First-principles data

formula, system, method, remark, quadrupole coupling C_Q of ⁶⁷Zn [MHz]
a-InGaZnO4 cooled at a rate of 270 × 10¹² K/s, "Zn atom (bonded to 3 O and 1 H; to 4 O without the defect; 1.77 Å from the defect) at an O vacancy holding two H (charge +2; as one H on metal and a hydroxyl; the missing O was bonded to 2 Ga and 1 Zn; nearest metals Ga at 1.8 Å, Zn at 1.9 Å, Ga at 2.4 Å, In at 2.8 Å and Zn at 3.6 Å)", HSE06 on r²SCAN geometries, such values missed their lab check; a learned potential made the glass; includes a lasting rearrangement of the glass, -26.4